Computed values

With HSE06, we obtain for the (1 0 1) La1 Mg5 Sr4 surface (P4/mmm, no. 123) (t_film = 12.0 Å) a density of states within about 0.2 eV of the Fermi level of 0.859 states/eV per atom.
Calculations on the (100) surface of SrRhGa3 (I4mm) (13.0 Å film) with WC (remark: doubtful: the cell's symmetry or starting geometry may have kept it from a lower structure) yield a density of states within about 0.2 eV of the Fermi level of 0.562 states/eV per atom.
With r²SCAN+SOC, we obtain for the (110) surface of Ru2AuAl3 (P4/mmm) (6.5 Å film) (remark: doubtful) a density of states within about 0.2 eV of the Fermi level of 0.467 states/eV per atom.
Calculations on the (100) surface of NbW4Mo (C2/m) (11.7 Å film) with r²SCAN+SOC yield a density of states within about 0.2 eV of the Fermi level of 0.612 states/eV per atom.
Calculations on the (1 1 0) Au1 Ca3 Pd2 surface (P4/mmm, no. 123) (t_film = 9.9 Å) with r²SCAN+SOC (remark: doubtful) yield a density of states within about 0.2 eV of the Fermi level of 0.316 states/eV per atom.
Calculations on the (10-10) D019 MoIr3 surface (t_film = 9.5 Å) with LDA yield a density of states within about 0.2 eV of the Fermi level of 0.671 states/eV per atom.
Calculations on the (10-10) Cu1 In3 Ir2 Mg3 surface (P-62m, no. 189) (t_film = 6.6 Å) with vdW-DF-cx yield a density of states within about 0.2 eV of the Fermi level of 0.431 states/eV per atom.
Calculations on the (0001) Co3 Nb2 Zn2 surface (R-3m, no. 166) (t_film = 12.6 Å) with BLYP yield a density of states within about 0.2 eV of the Fermi level of 0.540 states/eV per atom, a spin polarisation near the Fermi level of 18.97 % and a largest spin moment on one atom of 0.701 μB.
With PBEsol, we obtain for the (1 0 0) Al1 Ti3 surface (I4/mmm, no. 139) (t_film = 5.9 Å) a density of states within about 0.2 eV of the Fermi level of 1.473 states/eV per atom.
With PBEsol, we obtain for the (1 1 0) C1 Si2 surface (I41/amd, no. 141) (t_film = 8.0 Å) a density of states within about 0.2 eV of the Fermi level of 0.165 states/eV per atom.
Calculations on Ge2 Mn1 Rh1 Sr1 (I-4m2, no. 119) with PBEsol yield a density of states within about 0.2 eV of the Fermi level of 0.466 states/eV per atom, a spin polarisation near the Fermi level of -14.12 %, a shear modulus (Hill average) of 54.24 GPa, a Young's modulus (Hill average) of 135.4 GPa, an elastic constant C11 of 161.7 GPa and an elastic constant C12 of 54.50 GPa.
Calculations on the (10-10) In1 La1 Rh1 surface (P-62m, no. 189) (t_film = 19.6 Å) with HSE06 yield a density of states within about 0.2 eV of the Fermi level of 0.549 states/eV per atom.